Calculated properties

Formula	System	Method	Result
gaseous NbMeCl4	-	PBE0-D3(BJ)	Nb-C distance (centre to ligand) 2.145 Å; shortest Nb-Cl distance (centre to ligand) 2.264 Å; longest Nb-Cl distance (centre to ligand) 2.312 Å; intrinsic atomic orbital charge on the central Nb 1.32 e; Bader charge on the central Nb 2.35 e
transition structure for formation of Nb(CH3)2Cl3 and SiH2ClCH3 via gas-phase ligand exchange of Nb(CH3)3Cl2 with SiH2Cl2	along the singlet reaction coordinate	ωB97X-D3(BJ)	Nb-C distance (breaking bond) 2.19 Å; Nb-C Mayer bond order (breaking bond) 0.86; Si-Cl distance (breaking bond) 2.21 Å; Si-Cl Mayer bond order (breaking bond) 0.80; Nb-Cl distance (forming bond) 2.74 Å; Nb-Cl Mayer bond order (forming bond) 0.40
the product complex of the gas-phase ligand exchange Nb(CH3)3Cl2 + AlH3 → NbH(CH3)2Cl2 + AlH2(CH3)	singlet	ωB97X-D3(BJ)	Nb-C distance (bond that the reaction breaks) 4.18 Å; Nb-C Mayer bond order (bond that the reaction breaks) 0.00; Al-H distance (bond that the reaction breaks) 2.22 Å; Al-H Mayer bond order (bond that the reaction breaks) 0.11; Nb-H distance (bond that the reaction forms) 1.73 Å; Nb-H Mayer bond order (bond that the reaction forms) 0.85
gaseous Nb(vinyl)F4	name: tetrafluoro(vinyl)niobium	ωB97X-D3(BJ)	Nb-C distance (center to ligand) 2.111 Å; shortest Nb-F distance (center to ligand) 1.845 Å; longest Nb-F distance (center to ligand) 1.873 Å; smallest C-Nb-F angle 85 degrees; largest C-Nb-F angle 117 degrees; smallest F-Nb-F angle 92 degrees
gaseous Nb(vinyl)Cl4	name: tetrachloro(vinyl)niobium	ωB97X-D3(BJ)	Nb-C distance (center to ligand) 2.115 Å; shortest Nb-Cl distance (center to ligand) 2.262 Å; longest Nb-Cl distance (center to ligand) 2.307 Å; smallest C-Nb-Cl angle 82 degrees; largest C-Nb-Cl angle 120 degrees; smallest Cl-Nb-Cl angle 93 degrees
gaseous NbPhF4	-	PBE0-D3(BJ)	Nb-C distance (centre to ligand) 2.122 Å; shortest Nb-F distance (centre to ligand) 1.843 Å; longest Nb-F distance (centre to ligand) 1.870 Å; intrinsic atomic orbital charge on the central Nb 2.02 e; Bader charge on the central Nb 2.88 e